Relaxed structures from a DFT study of Co on Ti's site in TiO2 (I41/amd)

They can include metastable forms, forms that only their symmetry keeps from distorting, and reference structures, such as a clean host or a free molecule. Many lattices were held, and may come from another functional. Learned potentials proposed many of the starting structures, and made any amorphous part.

A supercell with the defect (1 Co, 108 O and 53 Ti atoms, charge +1, net moment 6 μB), relaxed in HSE06:
162
Lattice="-3.7775 7.5551 9.5809 -7.5551 3.7775 -9.5809 -13.2214 -1.8888 4.7904" pbc="T T T"
O -15.124 2.833 -6.407
O -11.351 2.836 -6.437
O -7.582 2.834 -6.32
Ti -13.29 2.844 -5.96
Ti -5.504 2.837 -5.936
Ti -9.596 2.839 -5.849
O -13.23 4.722 -5.572
O -9.389 4.71 -5.597
O -17.003 2.835 -4.009
O -13.228 2.836 -4.02
O -9.539 2.837 -3.991
O -5.605 2.835 -3.987
O -9.451 6.606 -4.014
Ti -16.997 4.73 -3.586
Ti -13.218 4.737 -3.586
Ti -9.442 4.769 -3.565
O -15.114 4.729 -3.167
O -11.339 4.741 -3.18
O -7.557 4.699 -3.177
O -16.949 0.945 -1.583
O -13.203 0.946 -1.615
O -9.439 0.929 -1.626
O -5.672 0.949 -1.615
O -1.89 0.926 -1.61
O -20.776 4.728 -1.613
O -17.001 4.705 -1.608
O -13.223 4.722 -1.614
O -9.442 4.734 -1.624
O -5.669 4.725 -1.615
O -13.223 8.516 -1.617
O -9.442 8.491 -1.617
Ti -15.039 0.949 -1.173
Ti -11.312 0.954 -1.19
Ti -7.541 0.956 -1.19
Ti -3.761 0.957 -1.209
Ti -18.897 4.728 -1.2
Ti -15.118 4.719 -1.194
Ti -11.345 4.731 -1.191
Ti -7.55 4.718 -1.19
Ti -11.34 8.507 -1.183
O -18.931 2.819 -0.783
O -15.09 2.837 -0.772
O -11.319 2.828 -0.789
O -7.562 2.835 -0.78
O -3.785 2.825 -0.774
O -18.887 6.606 -0.781
O -15.116 6.617 -0.773
O -11.33 6.606 -0.788
O -7.553 6.609 -0.778
O -11.283 10.388 -0.792
O -15.098 0.945 0.785
O -11.335 0.944 0.774
O -7.569 0.944 0.773
O -3.718 0.929 0.791
O -18.884 4.717 0.779
O -15.118 4.727 0.784
O -11.332 4.712 0.767
O -7.552 4.72 0.781
O -15.053 8.515 0.791
O -11.374 8.464 0.777
Ti -15.258 10.385 1.136
Ti -18.889 2.84 1.212
Ti -15.106 2.84 1.206
Ti -7.559 2.833 1.205
Ti -3.772 2.837 1.203
Ti -11.332 2.852 1.194
Ti -22.672 6.631 1.204
Ti -18.888 6.609 1.199
Ti -15.103 6.607 1.204
Ti -11.33 6.638 1.193
Ti -7.555 6.61 1.204
Co -11.177 10.385 1.164
O -13.187 10.387 1.509
O -16.996 2.843 1.62
O -13.22 2.839 1.617
O -9.443 2.834 1.618
O -5.662 2.817 1.614
O -20.778 6.604 1.616
O -16.997 6.628 1.613
O -13.225 6.581 1.62
O -9.44 6.609 1.617
O -11.335 -0.931 3.18
O -15.11 2.828 3.179
O -11.329 2.84 3.173
O -7.555 2.836 3.172
O -3.776 2.817 3.18
O -18.888 6.607 3.171
O -15.109 6.628 3.179
O -11.329 6.604 3.175
O -7.555 6.628 3.179
Ti -13.23 -0.957 3.616
Ti -9.478 -0.928 3.608
Ti -16.991 2.839 3.592
Ti -13.214 2.821 3.593
Ti -9.447 2.84 3.592
Ti -5.667 2.836 3.589
Ti -1.883 2.856 3.583
Ti -20.783 6.595 3.587
Ti -17.001 6.607 3.585
Ti -13.214 6.587 3.58
Ti -9.449 6.608 3.59
Ti -5.664 6.61 3.589
O -9.442 0.949 4.015
O -13.217 0.951 4.006
O -16.993 4.72 4.006
O -13.223 4.727 4.007
O -9.439 4.727 4.012
O -5.662 4.722 4.006
O -20.773 8.498 4.023
O -17.001 8.501 4.01
O -13.165 8.517 3.986
O -9.486 8.516 4.007
O -13.265 -0.909 5.572
O -17.005 2.832 5.569
O -13.217 2.844 5.564
O -9.448 2.838 5.572
O -5.674 2.835 5.568
O -20.774 6.61 5.573
O -17.005 6.608 5.566
O -13.226 6.617 5.563
O -9.439 6.619 5.569
O -5.67 6.608 5.568
Ti -13.22 0.916 5.987
Ti -16.999 4.717 5.989
Ti -13.224 4.69 5.985
Ti -9.446 4.722 5.99
Ti -5.656 4.725 5.984
Ti -13.215 8.447 6
Ti -20.729 8.492 5.96
Ti -16.979 8.483 5.972
Ti -9.451 8.493 5.998
O -11.331 0.947 6.41
O -15.115 0.98 6.413
O -18.888 4.721 6.408
O -15.112 4.727 6.404
O -11.334 4.735 6.403
O -7.555 4.721 6.41
O -3.78 4.721 6.404
O -18.876 8.501 6.411
O -15.11 8.483 6.398
O -11.333 8.527 6.399
O -7.55 8.497 6.411
O -22.631 8.498 6.468
O -16.997 4.717 7.961
O -13.223 4.71 7.96
O -9.448 4.708 7.964
Ti -15.108 4.729 8.378
Ti -11.333 4.716 8.375
Ti -7.549 4.709 8.366
O -15.111 2.833 8.805
O -18.864 6.611 8.807
O -15.11 6.606 8.805
O -11.343 6.609 8.798
O -7.626 6.61 8.786
O -15.115 4.72 10.363
O -11.351 4.719 10.356
Ti -18.886 6.601 10.774
Ti -15.141 6.619 10.773
Ti -11.403 6.602 10.755
O -17.003 6.607 11.199
O -13.237 6.611 11.198
O -9.482 6.611 11.176
